## α-cristobalite SiO2(101) with 4.9 single silanols per nm², reaction O-GaMe2* + iPrOH → O-GaMe(OiPr)* + CH4 (co-reactant's ligand exchange; following O-H* + GaMe3 → O-GaMe2* + CH4; the grafted Ga is bonded to one O and one OH of the surface), 1.63 nm² cell
transition-state theory on r2SCAN+rVV10 results
remark: this method missed its lab check on barriers
log10 surface reaction rate constant (s⁻¹, from the adsorbed state, 100 °C): -0.3
log10 surface reaction rate constant (s⁻¹, from the adsorbed state, 200 °C): 2.5
log10 surface reaction rate constant (s⁻¹, from the adsorbed state, 300 °C): 4.3
log10 surface reaction rate constant (s⁻¹, from the adsorbed state, 400 °C): 5.6

## cleavage of B-O in B(OH)F-OSi(OH)3 (cluster model for borosilicate glass) by HF alongside H3PO4, in water, 3 further explicit waters, etchant at 1 mol/L, its parts already together, associative path
ωB97M-V/C-PCM//B3LYP-D4 results
remark: this method missed its lab check; no saddle was found, so a constrained structure stands in for it
Gibbs free energy of the third transition state (B–O cleavage with 2 H transfers) relative to the separated reactants at 25 °C: 31.1 kJ mol⁻¹

## an O vacancy with added H near the interface of SiO2 on Si0.75Ge0.25(110) strained to Si, 0.3 Å into the amorphous SiO2 from interface 1
TASK results
remark: one site in one model; the same calculation in HSE06 missed its lab check
Fermi level position above the Si0.75Ge0.25 VBM where the stable charge state changes between +1 and 0: 0.18 eV
Fermi level position above the Si0.75Ge0.25 VBM where the stable charge state changes between 0 and -1: 0.53 eV

## hydroxylated monoclinic HfO2(001), with 7.6 bridging OH per nm², band of the O-H stretch of hydrogen-bonded OH bonded to two Hf (the 2nd highest in wavenumber of 3 such; one mode per cell) at the reacting site before the step O-H* + (O)2HfCl2* → (O)3HfCl* + HCl (earlier: HfCl4 binds at O-H and loses Cl as HCl, then the grafted group loses Cl as HCl to another O-H; one surface proton had also moved), 1.1 nm² cell
PBEsol results
remark: such values missed their lab check in r2SCAN+rVV10
band position (harmonic approximation): 3018 1/cm

## tantalum trisulfide (TaS3) [No. 12], r2SCAN structure, axes b < c < a
r2SCAN with spin–orbit coupling results
remark: without dispersion, so weakly bound layers or chains may lie too far apart
ratio λ/⟨σ⟩ of mean free path to direction-averaged conductivity (constant λ): 69.3 ×10⁻¹⁶ Ω m²

## HfZrO4 [Pc], La on Zr's site next to Si on Hf's site, polar orthorhombic phase, Hf and Zr in alternate (001) planes, charge -1, C1 symmetry, local vibrational mode: the 2nd highest of 3
r2SCAN results
remark: may lie within the host's longitudinal optical band
modal KE fraction (O neighbour, 1.68 Å from defect Si): 0.27
mode kinetic energy fraction on the defect Si: 0.26
modal KE fraction (O neighbour, 1.69 Å from defect Si): 0.09

## elementary step SiHCl3* → SiCl3* + H* on the Cl-precovered (7.6 per nm²) Si-terminated RhSi(011) surface of MnP type, axes b < a < c, 1.58 nm² cell
RPBE//rev-vdW-DF2 results
remark: the layer rearranges into a higher form than its reference, and a lower one may exist; the reactant is unbound in this method, so this means little
activation energy from the adsorbed reactant: 2.61 eV

## reaction Si2Cl6* → SiCl2SiCl3* + Cl* on Si-terminated IrSi(011) (axes b < a < c) precovered with 7.6 Cl per nm², 1.57 nm² cell
RPBE//rev-vdW-DF2 results
remark: the layer rearranges into a higher form than its reference, and a lower one may exist; the reactant is unbound in this method, so this means little
activation energy from the adsorbed reactant: 4.56 eV

## amorphous InGaZnO_x (In/Ga/Zn molar ratio 1/2/1), mean spectrum of 64 random O atoms, defect-free, 1 eV broadening, energy scale calibrated to ZnO's measured peak
LAK with a full core hole on r2SCAN geometries results
remark: not checked against measurements; a learned potential made the glass
maximum cross section σ_max of the sole O K-edge absorption peak: 0.95 Mb

## boron nitride (BN) [No. 216], gallium interstitial migration, path: the lowest for long-range travel, charge +1
PBEsol results
remark: a rival form or path lies close; not checked against measurements
lowest principal value of the elastic dipole difference, saddle point minus orientation-averaged ground state (positive = expansive): -28.0 eV
ΔP2 (ΔP1 ≤ ΔP2 ≤ ΔP3), principal values of the saddle-point elastic dipole minus the orientation-averaged ground-state dipole, positive = expansive: -4.6 eV
max. principal value of the migration dipole tensor, transition state minus orientational average of the ground state (> 0 for expansion): 33.5 eV

## cubic indium(III) phosphide [No. 216], Pt_In, net spin 3 μB at charge 0 and 2 μB at charge -1
DD-r2SCAN results
remark: the spin is unsure; such values missed their lab check
emission FWHM at 0 K for electron capture in charge state 0: 0.11 eV
emission FWHM at 0 K for hole capture in charge state -1: 0.13 eV

## alpha-Al2O3 [R-3c], Ga on Al's site next to Hf on Al's site, charge +1
r2SCAN results
remark: such values missed their lab check
O 1s binding-energy shift from the defect-free crystal in the initial-state approximation (average of 3 atoms 1.5 Å from the defect center): 0.73 eV
O 1s binding-energy shift from the defect-free crystal in the initial-state approximation (average of 3 atoms 2.8 Å from the defect center): 0.67 eV
O 1s binding-energy shift from the defect-free crystal in the initial-state approximation (average of 3 atoms 2.9 Å from the defect center): 0.85 eV

## tetragonal (P42/nmc) Hf0.5Zr0.5O2 with Ho on 18.8% of the cation sites and compensating vacancies on 4.69% of the O sites, stress-free, one quasi-random Hf13Zr13Ho6O61 cell
r2SCAN+rVV10 results
remark: the tetragonal cell is distorted, and is tetragonal only on average; nearer to cubic than to tetragonal
density (ρ): 8.403 g/cc
effective frequency of the polar lattice vibrations: 255 1/cm

## anatase titania, Y_Ti-Al_Ti, charge -1, spin 1/2, about Cs symmetry, nucleus: O with 1 Al at 1.89 Å and 2 Ti at 1.89 to 1.99 Å, 2.64 Å from the atom with the most spin, mean of 2 alike
HSE06 results
remark: this charge is never the stable one
Fermi contact hyperfine coupling a_iso of ¹⁷O: -9.08 MHz
anisotropic ¹⁷O hyperfine coupling constant b (A∥ = a + 2b): -5.61 MHz
quadrupolar coupling constant χ of oxygen-17: -1.12 MHz
nuclear quadrupole coupling asymmetry η: 0.55
Voronoi atomic spin population ρ: 0.031 electrons
s-orbital spin population in the atom's PAW sphere: 0.001 electrons

## hydroxylated wurtzite ZnO(0001), with 5.6 bridging OH per nm², surface O atom (bonded to H and 2 Zn; accepting an H bond from O; 0.2 Å above the adsorbate-free surface's top heavy atom) beside the adsorbed product of the step O-ZnEt* + H2O2 → O-Zn(OEt)* + H2O (earlier: ZnEt2 binds at O-H and loses Et as C2H6), coverage 0.92 per nm²
r2SCAN+rVV10 results
remark: the slab has an unscreened polarization field; the product may have lower forms
r(O-H): 0.96 Å
distance from O to its nearest bonded Zn neighbour: 2.04 Å
max. O-Zn bond distance: 2.06 Å
hydrogen-bond distance to the H of the donor O–H group: 2.08 Å

## unfunctionalized AlN(10-10), ordered monolayer of C6H6O (R-OH → RO* + H*, R = phenyl, H* on a surface anion), 3.24 molecules per nm², 1 per cell
rev-vdW-DF2 results
remark: this kind of calculation missed its lab check; such changes were mostly too negative
WF shift vs. uncoated substrate (flat-band vacuum-level step): -0.85 eV

## ZB gallium(III) arsenide, V_As-Sn_Ga, net spin 0 μB at charge +2 and 1 μB at charge +1
DD-r2SCAN results
remark: one charge is never the lowest (negative U)
(+2/+1) CTL above the VBM: 0.67 eV
(+2/+1) CTL below the CBM: 0.68 eV

## Ge dangling bond with two Ge and one O back bonds near the Ge(001)/GeO2 interface, 0.9 Å into the Ge from interface 1, total charge 0, reaction: Ge-F + H2O → Ge-OH + HF
r2SCAN+rVV10 + transition-state theory with a kT/h prefactor results
remark: one path at one site in one model; not checked against measurements
log10 of the ZPE-corrected forward rate constant in s⁻¹ at 125 °C: 3.8
log10 of the ZPE-corrected forward rate constant in s⁻¹ at 400 °C: 7.8
decadic logarithm of the ZPVE-corrected rate constant of the reverse reaction in s⁻¹ at 125 °C: 4.4
decadic logarithm of the ZPVE-corrected rate constant of the reverse reaction in s⁻¹ at 400 °C: 8.1

## amorphous In-Ga oxide (In:Ga = 1:5), O atom (bonded to 1 In and 2 Ga; 2.61 Å from the defect) at interstitial H (charge -1; as a hydroxyl; nearest metals Ga at 2.4 Å, In at 2.6 Å, Ga at 2.6 Å, Ga at 2.9 Å and In at 3.2 Å)
r2SCAN results
remark: such values missed their lab check; a learned potential made the glass; metals trap two of the electrons, and in HSE06 such forms are almost never as stable as charge +1; includes a lasting rearrangement of the glass
¹⁷O NMR quadrupolar coupling parameter C_Q: 5.83 MHz
asymmetry parameter of the nuclear quadrupole interaction: 0.40

## gaseous OsS3, name: osmium trisulfide
G0W0@ωB97X-D3(BJ)//ωB97X-D3(BJ) results
remark: not checked against measurements
binding energy of the occupied level numbered 1 from the HOMO, degenerate sets counted once: 9.6 eV
binding energy of the occupied level numbered 2 from the HOMO, degenerate sets counted once: 9.7 eV
binding energy of the occupied level numbered 3 from the HOMO, degenerate sets counted once: 10.5 eV
binding energy of the occupied level numbered 4 from the HOMO, degenerate sets counted once: 10.8 eV
binding energy of the occupied level numbered 5 from the HOMO, degenerate sets counted once: 12.2 eV
binding energy of the occupied level numbered 6 from the HOMO, degenerate sets counted once: 13.3 eV

## rutile SnO2 [P42/mnm], Bi on Sn's site, net spin 1 μB at charge 0 and 0 μB at charge -1
HSE06 results
remark: such energies were too low in their lab check
E_opt (vertical), electron photoionization to the conduction band from charge -1: 1.14 eV
photon energy of vertical emission on hole capture at charge -1, if radiative: 1.72 eV

## CoCp2 adsorbed on bare hexagonal La2O3(0001), coverage 0.83 per nm², intact
rev-vdW-DF2//r2SCAN+rVV10 results
remark: not checked against measurements
E_slab+ads − E_slab − E_ads,free: -0.62 eV

## decomposition of CoCl2* to CoCl* + Cl* over Co/Si-terminated CoSi(100) in the presence of coadsorbed CH3 (6.8 nm⁻²), 1.17 nm² cell
RPBE//rev-vdW-DF2 results
remark: the barrier may be too high, as the path starts above the reactants' lowest state; the layer rearranges into a higher form than its reference, and a lower one may exist
energy of the activated complex relative to the reactant in the gas phase: -0.37 eV
change in apparent activation energy relative to the clean surface, both measured from the gas phase: 1.74 eV

## gaseous SnH2Me2, name: dihydridodimethyltin
G0W0@ωB97X-D3(BJ)//ωB97X-D3(BJ) results
remark: not checked against measurements
binding energy of the occupied level numbered 2 from the HOMO, degenerate sets counted once: 10.8 eV
binding energy of the occupied level numbered 3 from the HOMO, degenerate sets counted once: 11.3 eV
binding energy of the occupied level numbered 4 from the HOMO, degenerate sets counted once: 14.2 eV
binding energy of the occupied level numbered 5 from the HOMO, degenerate sets counted once: 14.4 eV
binding energy of the occupied level numbered 6 from the HOMO, degenerate sets counted once: 16.1 eV
binding energy of the occupied level numbered 7 from the HOMO, degenerate sets counted once: 22.3 eV

## gaseous Zr(NEtMe)3, name: tris(ethylmethylamido)zirconium
binary-encounter-Bethe (BEB) theory on G0W0 levels//ωB97X-D3(BJ) results
remark: not checked against measurements
peak total electron-impact ionisation cross-section: 41.8 Å²
E(σ_max) for electron-impact ionization: 70 eV

## the reaction SiBrI* → SiBr* + I* on Si-terminated ZrSi2(021) (axes c < a < b)
optB88-vdW//rev-vdW-DF2 results
remark: the same calculation in rev-vdW-DF2 missed its lab check
activation energy from the adsorbed reactant: 0.15 eV

## C [Fd-3m], Zn on C's site, neutral, 2 unpaired electrons, 1e20 defects/cm³
PBEsol (partly with r2SCAN force constants) + T-matrix and Boltzmann transport results
remark: the same calculation in r2SCAN missed its lab check; leaves out scattering by the defect's spin or reorientation; rough, as its spin state depends on the k-points
average phonon-defect relaxation rate 1/τ at 4 THz, mass mismatch only: 1.2 ns⁻¹
average phonon-defect relaxation rate 1/τ at 6 THz, mass mismatch only: 10 ns⁻¹
average phonon-defect relaxation rate 1/τ at 8 THz, mass mismatch only: 83 ns⁻¹
average phonon-defect relaxation rate 1/τ at 12 THz, mass mismatch only: 250 ns⁻¹
average phonon-defect relaxation rate 1/τ at 16 THz, mass mismatch only: 75 ns⁻¹
average phonon-defect relaxation rate 1/τ at 24 THz, mass mismatch only: 78 ns⁻¹

## Ge(111) with 1 ML on-top H (one per top Ge) and 0.8 O/nm² adsorbed, reaction 1/2 O2(g) → O(surface), 1.25 nm² cell
r2SCAN+rVV10 results
remark: this method missed its lab check on metals
average ΔE of reaction over the coverage range from zero to the present coverage: -2.52 eV

## interstitial O near the interface of SiO2 with the polar 4H-SiC faces, (0001) and (000-1), 4.9 Å into the 4H-SiC from interface 2, the C face, (000-1), of 4H-SiC against SiO2, bonded to 1 C + 2 Si at charge +2, bonded to 3 Si at charge -2
HSE06 results
remark: one site in one model; this method missed its lab check
Et − Ev (0/-2), a-SiO2: 5.23 eV
conduction band minimum of amorphous SiO2 minus the (0/-2) charge transition level: 2.25 eV

## As replacing Si at the (211) twin in C11b-structured MoSi2, one solute atom per 0.85 nm²
PBEsol results
remark: not checked against measurements
E_seg at the most stable segregation site, relative to a substitutional site in bulk MoSi2 (negative if bound): -0.45 eV

## Ga-Zn-O in the amorphous phase (Ga:Zn at. ratio 1:2), O atom (bonded to 2 Ga and 2 Zn; to 1 Ga and 3 Zn without the defect; 3.72 Å from the defect) at an O vacancy (charge +2; the missing O was bonded to 1 Ga and 3 Zn; nearest metals Zn at 2.1 Å, Zn at 2.3 Å, Zn at 2.5 Å, Ga at 3.1 Å and Zn at 3.3 Å)
r2SCAN results
remark: such values missed their lab check; a learned potential made the glass; includes a lasting rearrangement of the glass
¹⁷O NMR quadrupolar coupling parameter C_Q: -3.31 MHz
asymmetry parameter of the nuclear quadrupole interaction: 0.29

## clean (0001) surface of cobalt, N atom (bonded to H, C and N) of intact adsorbed 1,2,4-triazole, coverage 1.19 per nm²
PBEsol ΔSCF on r2SCAN+rVV10 geometries results
remark: its lab check passed, but had no case like this
BE(N 1s) relative to the Fermi edge with single-line experimental calibration: 401.10 eV